Simulation summary

Q: What does DFT-r2SCAN give for InGa₂Sn₂ [P4/mbm, No. 127]?
A: The hyperbolic bandwidth is 0.00 eV and the mean imaginary dielectric constant ε₂ due to interband transitions at wavelengths of 800 to 2500 nm is 90.

Task: estimate the DFT-r2SCAN result for CaIrZnIn [Cmc21].
Answer: hyperbolic bandwidth 0.00 eV and mean imaginary dielectric constant ε₂ due to interband transitions at wavelengths of 800 to 2500 nm 38

Q: What does DFT-r2SCAN give for ordered Pt₂Sn₀.₅Si₀.₅ [R3̄m, No. 166]?
A: The hyperbolic bandwidth is 0.00 eV and the mean imaginary dielectric constant ε₂ due to interband transitions at wavelengths of 800 to 2500 nm is 30.

Task: estimate the DFT-r2SCAN result for BaMg₄Ag₂ [P4₂/mnm, No. 136].
Answer: hyperbolic bandwidth 0.00 eV and mean imaginary dielectric constant ε₂ due to interband transitions at wavelengths of 800 to 2500 nm 41

Task: estimate the DFT-r2SCAN result for La₂PdGa₁₀ [I4/mmm, No. 139].
Answer: hyperbolic bandwidth 0.00 eV and mean imaginary dielectric constant ε₂ due to interband transitions at wavelengths of 800 to 2500 nm 49

Q: What does DFT-r2SCAN give for La2Cu3Ga4Sn [P-4m2]?
A: The hyperbolic bandwidth is 0.00 eV and the mean imaginary dielectric constant ε₂ due to interband transitions at wavelengths of 800 to 2500 nm is 28.

Task: estimate the DFT-r2SCAN result for Zr4N5 [I4/m].
Answer: hyperbolic bandwidth 0.00 eV and mean imaginary dielectric constant ε₂ due to interband transitions at wavelengths of 800 to 2500 nm 7.4

Task: estimate the DFT-r2SCAN result for Sc₃MgZr₄ [P1̄, No. 2].
Answer: hyperbolic bandwidth 0.00 eV and mean imaginary dielectric constant ε₂ due to interband transitions at wavelengths of 800 to 2500 nm 47

Task: estimate the DFT-r2SCAN result for CaAg₃In₃ [Pmmn, No. 59].
Answer: hyperbolic bandwidth 0.00 eV and mean imaginary dielectric constant ε₂ due to interband transitions at wavelengths of 800 to 2500 nm 56

Task: estimate the r²SCAN+rVV10 result for BaCa₃Pd [I4mm, No. 107].
Answer: hyperbolic bandwidth 0.00 eV and mean imaginary dielectric constant ε₂ due to interband transitions at wavelengths of 800 to 2500 nm 32

Q: What does DFT-r2SCAN give for La5PdAg4 [P4/mmm]?
A: The hyperbolic bandwidth is 0.00 eV and the mean imaginary dielectric constant ε₂ due to interband transitions at wavelengths of 800 to 2500 nm is 21.

Q: What does DFT-r2SCAN give for Ni₅Cu₂SiB₂ [P4/mbm, No. 127]?
A: The hyperbolic bandwidth is 0.00 eV and the mean imaginary dielectric constant ε₂ due to interband transitions at wavelengths of 800 to 2500 nm is 49.

Task: estimate the DFT-r2SCAN result for CuAl₂ [Pnma, No. 62].
Answer: hyperbolic bandwidth 0.00 eV and mean imaginary dielectric constant ε₂ due to interband transitions at wavelengths of 800 to 2500 nm 51

Task: estimate the DFT-r2SCAN result for Y₄AlS₃ [Cmmm, No. 65].
Answer: hyperbolic bandwidth 0.00 eV and mean imaginary dielectric constant ε₂ due to interband transitions at wavelengths of 800 to 2500 nm 19

Q: What does DFT-r2SCAN give for SrPt₃ZnB [P6/mmm, No. 191]?
A: The hyperbolic bandwidth is 0.00 eV and the mean imaginary dielectric constant ε₂ due to interband transitions at wavelengths of 800 to 2500 nm is 31.

Task: estimate the DFT-r2SCAN result for Cs₃Ag₂ZnF₉ [P4/mmm, No. 123].
Answer: hyperbolic bandwidth 0.08 eV and mean imaginary dielectric constant ε₂ due to interband transitions at wavelengths of 800 to 2500 nm 5.1

Task: estimate the r²SCAN+rVV10 result for BaPdSnBi [Cmcm, No. 63].
Answer: hyperbolic bandwidth 0.00 eV and mean imaginary dielectric constant ε₂ due to interband transitions at wavelengths of 800 to 2500 nm 27

Task: estimate the DFT-r2SCAN result for Ca₄RuIn [C2/c, No. 15].
Answer: hyperbolic bandwidth 0.00 eV and mean imaginary dielectric constant ε₂ due to interband transitions at wavelengths of 800 to 2500 nm 33

Q: What does DFT-r2SCAN give for Pd₂AsSe₃ [C2/m, No. 12]?
A: The hyperbolic bandwidth is 0.00 eV and the mean imaginary dielectric constant ε₂ due to interband transitions at wavelengths of 800 to 2500 nm is 52.

Task: estimate the DFT-r2SCAN result for Hf₂ZrAg [P4/mmm, No. 123].
Answer: hyperbolic bandwidth 0.00 eV and mean imaginary dielectric constant ε₂ due to interband transitions at wavelengths of 800 to 2500 nm 42

Task: estimate the DFT-r2SCAN result for ErNiGa₂ [Cmcm, No. 63].
Answer: hyperbolic bandwidth 0.00 eV and mean imaginary dielectric constant ε₂ due to interband transitions at wavelengths of 800 to 2500 nm 26

Q: What does DFT-r2SCAN give for Ba₂CuGa₃Sn₄ [P4̄m2, No. 115]?
A: The hyperbolic bandwidth is 0.32 eV and the mean imaginary dielectric constant ε₂ due to interband transitions at wavelengths of 800 to 2500 nm is 24.

Q: What does DFT-r2SCAN give for Y₂Ag₂Al₃ [Cmcm, No. 63]?
A: The hyperbolic bandwidth is 0.00 eV and the mean imaginary dielectric constant ε₂ due to interband transitions at wavelengths of 800 to 2500 nm is 32.

Q: What does DFT-r2SCAN give for LaNiPdSn₂ [P4/nmm, No. 129]?
A: The hyperbolic bandwidth is 0.00 eV and the mean imaginary dielectric constant ε₂ due to interband transitions at wavelengths of 800 to 2500 nm is 27.